RPBE + a Boltzmann size-effect model gives epsilon-Au$_3$In (averaged over crystal orientations, single-crystalline, specularity p = 0, a axis shorter than b) (remark: not checked against measurements; its bulk resistivity comes from a calculation that missed its lab check) a thin-film resistivity at 295 K (5 nm thick) of 23.3 μΩ cm, a thin-film resistivity at 295 K (10 nm thick) of 18.5 μΩ cm, a thin-film resistivity at 295 K (20 nm thick) of 16.0 μΩ cm and a thin-film resistivity at 295 K (50 nm thick) of 14.6 μΩ cm.
r2SCAN+rVV10 predicts that the reaction Mo* + Hhfac(g) → Mo(hfac)* + 0.5 H2(g) at the added Mo atom (originally bonded to 4 Mo) on Mo(110) carrying one adatom (simulation cell with a 1.75 nm² cross-section parallel to the surface) (remark: not checked against measurements; a state may be metastable) has a reaction energy of the ligand's uptake of -3.88 eV.
r2SCAN+rVV10 with PBEsol's Born charges and ε∞ predicts that rutile-type TiO$_2$ ((101) film at +1% biaxial strain, space group P1, the ideal rutile cell's axes, single domain at 0 K and fixed strain) (remark: this method missed its lab check; its symmetry isn't settled; undoped rutile TiO2 comes out much too soft) has a permittivity between fields of ±1 MV/cm (normal to the film) of 310, a polarization induced by 1 MV/cm (normal to the film, in the stiffer sense) of 27.38 μC/cm² and an energy density stored at 1 MV/cm (normal to the film, in the stiffer sense) of 11.52 J/cm³.
HSE06 gives wurtzite AlN with 16.7% B on the cation sublattice (zero pressure, one Al$_{40}$B$_8$N$_{48}$ SQS, single-domain state) (remark: not checked against measurements) a piezoelectric constant e33 of 1.29 C/m², a piezoelectric constant e31 of -0.50 C/m², a piezoelectric constant e15 of -0.18 C/m² and a piezoelectric constant e31,f of a clamped film of -0.88 C/m².
LDA predicts that ZrO$_2$ with the monoclinic P21/c structure, Bi acceptors on 18.8% of the cation sublattice, O-site vacancies (4.69%) providing charge compensation (unstressed, disorder represented by a single Zr$_{26}$Bi$_6$O$_{61}$ quasirandom cell) (remark: not checked against measurements; a more distorted form of the stress-free polar phase is lower) has an energy relative to the polar Pca21 phase of 4.8 meV per formula unit.
HSE06 predicts that an interstitial gold atom in bixbyite In$_2$O$_3$ (space group Ia-3) (remark: a lower state may be missing; spin-orbit coupling matters here, and is left out; less sure for a partly filled d or f shell; a charge may not be stable; the host's gap may be too narrow; this method missed its lab check) has a transition level above valence band (+3/+2) of 0.76 eV, a transition level below conduction band (+3/+2) of 1.85 eV, a transition level above valence band (+2/+1) of 0.78 eV and a transition level below conduction band (+2/+1) of 1.82 eV.
HSE06 gives F adatom on freestanding monolayer 1T-PtS$_2$ (remark: a hybrid suits the metal reservoir poorly; not checked against measurements) a formation energy when neutral (from F2 gas) of -0.73 eV.
HSE06+D3(BJ) gives an O vacancy near the interface of amorphous HfO2 on monolayer WSe2 (4.2 Å into the amorphous HfO2 from interface 2, at a site bonded to 3 Hf) (remark: one site in one model; a nearby site is lower; a lower state of another sort isn't counted; not converged with the cell's size; a lower structure may be missing; this method missed its lab check; includes rebonding) a mass-weighted displacement ΔQ between the charge states (+2/0) of 23.7 amu^½ Å.
r2SCAN+rVV10 gives non-polar orthorhombic (Pbcn) Hf0.5Zr0.5O2 with Sc on 12.5% of the cation sites and Nb on 12.5% of the cation sites (stress-free, one quasi-random Hf12Zr12Sc4Nb4O64 cell) (remark: not checked against measurements) a shortest edge of the pseudocubic cell of 4.908 Å, a middle edge of the pseudocubic cell of 5.188 Å and a longest edge of the pseudocubic cell of 5.696 Å.
HSE06-D3(BJ)//r2SCAN+rVV10 gives the reaction SiH3Me → SiH2Me* + H* (SiH3Me = methylsilane) on adsorbate-free Si(100) with p(2×2) dimer buckling (cell footprint 1.18 nm²) (remark: r2SCAN+rVV10 missed its lab check on barriers; a lower path may exist) an activation barrier (from the adsorbed state) of 0.34 eV and a transition-state energy (relative to the separated reactants) of -0.40 eV.
LAK on r2SCAN geometries gives a Zn atom (bonded to 4 O; 3.73 Å from the defect) at interstitial H (charge -1; as a hydroxyl; nearest metals Zn at 2.5 Å, Zn at 2.6 Å, Zn at 2.7 Å, In at 2.8 Å and Zn at 3.0 Å) in amorphous ternary oxide containing indium and zinc in a mole ratio of 1 to 1 (remark: such values missed their lab check; a learned potential made the glass; it may ionize in a larger cell; metals trap two of the electrons, and in HSE06 such forms are almost never as stable as charge +1; includes a lasting rearrangement of the glass) a quadrupole coupling C_Q of ⁶⁷Zn of 26.0 MHz.
HSE06 on r2SCAN geometries gives interstitial Mo in a-SiCN:H with 39 at.% H (midgap Fermi level) (remark: not checked against measurements; the glass is a bond-switching model; no lower charge was tried) a most stable charge state of 0.00 e.